Calculated properties

Within r2SCAN, an O atom (bonded to 1 Ga and 2 Zn; 3.99 Å from the defect) at an O vacancy (charge 0; the missing O was bonded to 1 In, 1 Ga and 1 Zn; nearest metals Ga at 1.6 Å, Zn at 1.8 Å, In at 2.5 Å, Zn at 3.2 Å and Ga at 3.3 Å) in amorphous oxide with a metal composition of In:Ga:Zn = 1:2:1 (remark: not checked against measurements; a learned potential made the glass; with the core hole its sign may differ) is found to have an initial-state O 1s binding-energy shift (relative to its element's mean in the defect-free film) of -0.57 eV and an initial-state O 1s binding-energy shift (relative to the same atom without the defect) of 0.00 eV.
Within HSE06, a substitutional fluorine impurity at the oxygen site paired with a substitutional zirconium impurity at the lanthanum site (F_O–Zr_La) in A-La2O3 (charge -1, spin 1/2, on the O site with 6 La at a mean 2.73 Å, about C1 symmetry, nucleus: La with 6 O at 2.35 to 2.93 Å and 1 F at 2.77 Å, with the most spin) (remark: the cell is far too small for this state; the isotropic part lacks core polarization) is found to have an isotropic ¹³⁹La hyperfine coupling a of 31.5 MHz and an axial ¹³⁹La hyperfine coupling b (A∥ = a + 2b) of 8.20 MHz.
An O atom (neighbours Ga at 2.03 Å (which has 4 O), Zn at 2.03 Å (4 O), In at 2.13 Å (4 O), In at 2.20 Å (6 O); 2.61 Å from the defect) at an O vacancy with one H 3.1 Å away (charge 0; as H on metal; the missing O was bonded to 2 In and 2 Ga; the metals nearest to the vacant site are Zn at 2.2 Å, In at 2.2 Å, In at 2.3 Å, In at 2.5 Å and Ga at 3.6 Å) in amorphous oxide with a metal composition of In:Ga:Zn = 3:2:1 was studied in r2SCAN (remark: not checked against measurements; a learned potential made the glass; it may ionize in a larger cell; this form is never the stable one in HSE06), where its isotropic ¹⁷O hyperfine coupling equals -48.6 MHz, its principal ¹⁷O hyperfine value (smallest in size) equals -40.3 MHz, its principal ¹⁷O hyperfine value (middle in size) equals -40.5 MHz and its principal ¹⁷O hyperfine value (largest in size) equals -64.8 MHz.
Within r²SCAN-D4/SMD//B3LYP-D4, the breaking of the Si-O bond in a cluster model of SiO2, SiF3-OSiH3, on reaction with F⁻ in the aqueous phase (1 M etchant, 3 more waters treated explicitly, associative channel) (remark: this method missed its lab check) is found to have a Gibbs energy barrier at 25 °C (largest rise from the reactants or any minimum reached first) of 26.5 kJ/mol and a log10 of the Eyring rate per bond in s⁻¹ (25 °C, 1 mol/L of etchant) of 8.2.
monoclinic ZrO2 (P21/c) in which aluminum takes 6.25% of the metal sites by successively filling neighboring metal planes normal to the polar phase's c axis and is compensated by vacancies at 1.56% of the oxygen positions (Zr30Al2O63 supercell, zero stress) was studied in PBEsol, where its mean static permittivity (at fixed strain) equals 20.5, its lowest principal static permittivity (at fixed strain) equals 17.3, its middle principal static permittivity (at fixed strain) equals 21.0 and its highest principal static permittivity (at fixed strain) equals 23.1.
An O atom (neighbours Zn at 2.01 Å (which has 4 O), Zn at 2.01 Å (5 O), In at 2.14 Å (6 O), In at 2.22 Å (6 O); 3.49 Å from the defect) at an O vacancy holding one H (charge +1; as H on metal; the missing O was bonded to 2 In and 2 Zn; nearest metals Zn at 1.9 Å, In at 2.1 Å, In at 2.2 Å, Zn at 2.7 Å and Zn at 3.4 Å) in amorphous indium-zinc oxide (1:2 In:Zn) was studied in r2SCAN (remark: not checked against measurements; a learned potential made the glass; includes a lasting rearrangement of the glass; without the cell's charged background, about 0.2 eV higher per unit of positive charge; with the core hole its sign may differ), where its initial-state O 1s binding-energy shift (relative to its element's mean in the defect-free film) equals -0.20 eV and its initial-state O 1s binding-energy shift (relative to the same atom without the defect) equals -0.35 eV.
The reaction Si-Si + HCl → Si-Cl + H-Si of one molecule with one Si-Si bond in a-Si:H with C_H = 10 at.% (simulation cell: H12Si108) (minimum from a search over such bonds) was studied in rev-vdW-DF2 on r²SCAN+rVV10 geometries (remark: barely checked against measurements; a learned potential made the glass; some cells of the glass have a lower form; probably about 0.2 eV too low, to judge by coupled cluster on molecules; the molecule may have easier ways to react; the attacked bond doesn't fully break), where its transition-state energy (relative to the free gas and the empty glass) equals -0.09 eV.
Within r²SCAN on HSE06 geometries, Cr on Hf's site in HfZrO4 [Pc] (polar orthorhombic phase, Hf and Zr in alternate (001) planes, charge -1, spin 3/2, about C1 symmetry, nucleus: Cr with 6 O at 1.94 to 2.21 Å, part of the defect and with the most spin) is found to have a net spin on the atom (in its Voronoi cell) of 2.848 electrons.
the aqueous cleavage of the Ta-O bond of TaO(OH)2-OTaO(OH)2 (a cluster model of Ta2O5) by HF2⁻ (no further explicit waters, etchant at 1 mol/L, a path on which the metal first binds the new group) was studied in ωB97M-V/SMD//B3LYP-D4 (remark: this method missed its lab check; in ωB97M-V/SMD it lies below a neighboring minimum, so is no barrier from that side; includes the metal's uptake of water; the metal may hold too few waters; with so few waters the separated reactants lie too high, so the etchant seems too reactive; forms with a further bridge, which can be much lower, were left out), where its Gibbs energy of the second transition state relative to the separated reactants (Ta-F forms and H transfer, 25 °C) equals -51.2 kJ/mol.
A substitutional nitrogen impurity at the sulfur site paired with a substitutional niobium impurity at the tungsten site (N_S–Nb_W) in 2H-S2W (2H polytype, at the measured lattice, charge 0, Cs symmetry, local vibrational mode: the 4th highest of 5, mostly of atoms other than the defect's N, in a phonon gap) was studied in r2SCAN, where its share of the mode's kinetic energy (on a Nb 2.04 Å from the defect's N) equals 0.47, its share of the mode's kinetic energy (on a W 1.99 Å from the defect's N, the higher in share of 2 such) equals 0.14, its share of the mode's kinetic energy (on a W 1.99 Å from the defect's N, the lower in share of 2 such) equals 0.14 and its share of the mode's kinetic energy (on the defect's N) equals 0.02.
a 6-atom Fe cluster on Ir(111) (lowest flat-lying form) was studied in r²SCAN+rVV10 (remark: the program warned about an electronic state; its magnetic state differs between methods), where its shortest Fe-Fe distance within the cluster equals 2.52 Å, its shortest distance to a surface Ir atom equals 2.45 Å, its net Bader charge on the cluster equals 2.69 e, its net Hirshfeld spin moment on the cluster equals 21.0 μB and its adhesion energy against the free cluster frozen in this shape (positive if bound) equals 18.38 eV.
An O atom (bonded to 2 In and 2 Zn; 2.97 Å from the defect) at an O vacancy with one H 4.0 Å away (charge +1; as H on metal; the missing O was bonded to 1 In and 2 Zn; the metals nearest to the vacant site are Zn at 1.8 Å, In at 2.2 Å, Zn at 2.3 Å, In at 2.8 Å and Ga at 3.1 Å) in a-InGaZnO4 model prepared by cooling at 270 K/ps was studied in r2SCAN (remark: not checked against measurements; a learned potential made the glass; includes a lasting rearrangement of the glass; without the cell's charged background, about 0.2 eV higher per unit of positive charge; with the core hole its sign may differ), where its initial-state O 1s binding-energy shift (relative to its element's mean in the defect-free film) equals -0.19 eV and its initial-state O 1s binding-energy shift (relative to the same atom without the defect) equals 0.26 eV.
Within r²SCAN+rVV10, a bilayer of GaSe-type GaInSe2 (Se-Ga-In-Se from the bottom) sliding from AbbA BccB to AbbA CaaC stacking (stacking sequence read from the bottom up, capital letters denote anions) is found to have a lattice constant (fixed at the lone layer's) of 3.873 Å.
A hydroxyl's O at an O vacancy holding two H (charge +2) in amorphous oxide with a metal composition of In:Ga:Zn = 10:1:1 was studied in HSE06 ΔSCF on r²SCAN geometries (remark: a learned potential made the glass; without the cell's charged background, about 0.2 eV higher per unit of positive charge; some sites include a lasting rearrangement of the glass), where its core-level O 1s binding-energy shift (relative to its element's mean in the defect-free film, mean over 7 sites) equals 1.56 eV, its core-level O 1s binding-energy shift (relative to its element's mean in the defect-free film, lowest of 7 sites) equals 1.16 eV and its core-level O 1s binding-energy shift (relative to its element's mean in the defect-free film, highest of 7 sites) equals 1.82 eV.
Within LAK ΔSCF on r²SCAN geometries, a Ga atom (neighbours O at 1.86, 1.86, 1.86 and 1.87 Å; nearest metal Ga at 2.86 Å; 2.34 Å from the defect) at an O vacancy (charge +2; the missing O was bonded to 1 In and 3 Ga; nearest metals Ga at 2.1 Å, Ga at 2.2 Å, Ga at 2.3 Å, In at 2.5 Å and Ga at 3.1 Å) in amorphous oxide with a metal composition of In:Ga:Zn = 1:4:1 (remark: not checked against measurements; a learned potential made the glass; includes a lasting rearrangement of the glass; without the cell's charged background, about 0.2 eV higher per unit of positive charge) is found to have a core-level Ga 2p binding-energy shift (relative to its element's mean in the defect-free film) of 0.45 eV.
Within harmonic transition-state theory on RPBE//rev-vdW-DF2, cyclo[CH2CH2CH2CH2CH2CH2CHCH](ads) → cyclo[CH2CH2CH2CHCH2CH2CHCH](ads) + H(ads) on Al/Cu-terminated CuAl(001) (η2 phase, axes b < c < a) is found to have a log10 of the forward rate constant in s⁻¹ (200 °C) of -7.7, a log10 of the forward rate constant in s⁻¹ (300 °C) of -3.9, a log10 of the forward rate constant in s⁻¹ (400 °C) of -1.2, a log10 of the backward rate constant in s⁻¹ (300 °C, per site at unit coverages) of 3.1 and a log10 of the reaction probability per collision from the gas (300 °C) of -19.7.
A substitutional palladium impurity at the gallium site (Pd_Ga) in wurtzite GaN [P63mc, no. 186] (charge 0, spin 3/2, about C3v symmetry, nucleus: N with 3 Ga at 1.93 to 1.94 Å and 1 Pd at 2.09 Å, 2.09 Å from the atom with the most spin, mean of 4 alike) was studied in PBEsol on HSE06 geometries, where its isotropic ¹⁴N hyperfine coupling a equals 8.72 MHz, its axial ¹⁴N hyperfine coupling b (A∥ = a + 2b) equals 3.74 MHz, its quadrupole coupling eQVzz/h of ¹⁴N equals 0.80 MHz and its net spin on the atom (in its Voronoi cell) equals 0.320 electrons.
initially bare rutile GeO2(110), after adsorbing 5.6 HF per nm² (1.07 nm² cell) was studied in r²SCAN+rVV10 (remark: sensitive to the slab's thickness), where its mean Bader charge (added F bonded to 1 Ge) equals -0.74 e and its mean F-Ge bond length (added F bonded to 1 Ge) equals 1.786 Å.
A vacancy of Ga next to interstitial H in beta-Ga2O3 [C2/m] (on the Ga site with 4 O neighbours at a mean 1.84 Å, net spin 1 μB at charge +1 and 2 μB at charge 0, in a metastable form at charge +1) was studied in r2SCAN (remark: may be a broken-symmetry spin state; one charge is never the lowest (negative U); the spin is unsure; the carrier's state changes on the way, so the curve is extrapolated; from an extrapolated curve; such barriers missed their lab check, and real ones can be far lower), where its classical capture barrier from the configuration-coordinate curves (electron capture at charge +1) equals 1.45 eV and its Marcus capture barrier (electron capture at charge +1) equals 1.23 eV.
Within r²SCAN molecular dynamics, one impact of a neutral 25 eV Ar atom on AlN(0001) with 0.75 ML NH2 and 0.25 ML NH3 on top Al sites (incident normal to the surface, aimed at a point 0.1 Å from the highest Al atom, on a line 0.75 Å from H 0.6 Å above the top and 0.90 Å from H 0.5 Å above the top, slab at 0 K, depths below the host's highest atom, with negative values above it) (remark: the total energy wasn't well conserved; one trajectory, not a mean) is found to have a kinetic energy of the projectile (at 1.2 fs) of 25.02 eV, a kinetic energy of the projectile (at 7.1 fs) of 24.81 eV, a kinetic energy of the projectile (at 13 fs) of 22.74 eV, a kinetic energy of the projectile (at 20.3 fs) of 12.49 eV, a kinetic energy of the projectile (at 32.4 fs) of 2.32 eV and a kinetic energy of the projectile (at 56.9 fs) of 0.84 eV.
Vacancy-mediated antimony diffusion in RhSi [Pnma, no. 62] (substitutional on the Si site, paired with a Si vacancy, b < a < c setting) was studied in PBEsol on r²SCAN geometries (remark: not checked against measurements), where its solute-vacancy binding energy (positive if they attract) equals 0.42 eV.
The etch step (*N)2(*NH)SiCl + HCl(g) + H2O(g) → (*N)(*NH)SiCl2 + *NH + H2O(g) (HCl breaking the Si-N back bond (to *N), with H2O as the proton's relay) on NH2/NH-terminated β-Si3N4(0001) (6.0 NH2/nm², 6.0 NH/nm²) (1.50 nm² supercell) was studied in HSE06-D3(BJ)//r²SCAN+rVV10 (remark: r2SCAN+rVV10 missed its lab check on barriers; a higher saddle may lie on the way; a proton is already shared or passed in the adsorbed state), where its activation barrier (from the adsorbed state) equals 3.26 eV.
Within HSE06 on r²SCAN+rVV10 geometries, the polar Pca2₁ phase of Hf0.5Zr0.5O2 with 12.5 cat.% Ti ((001)-oriented film at -2% epitaxial strain, biaxial, one Hf14Zr14Ti4O64 special quasirandom structure, uniform switching through the t-phase) (remark: not checked against measurements) is found to have a switching barrier of 67.8 meV per formula unit.
Within one-shot HSE06 on r²SCAN+rVV10 orbitals and geometries, a free-standing (111) film of 6 cation layers cut from polar orthorhombic (Pca21) ZrO2 (polar axis c, with 1 × (OH⁻ added on the positive face and H⁺ added on the negative face), doped with 2 Gd for Zr and 1 O vacancy per 46 Å² cell, dopants in the outermost cation layer at the polarization's positive face) (remark: not checked against measurements; includes a lasting rearrangement of the host; sensitive to the arrangement of H; the k-mesh can miss a band edge; 4f levels left out) is found to have an ionisation energy (polarization's positive face) of 6.70 eV, an ionisation energy (polarization's negative face) of 7.06 eV, an electron affinity (polarization's positive face) of 1.19 eV, an electron affinity (polarization's negative face) of 1.55 eV and a calculated band gap (counting any surface states) of 5.51 eV.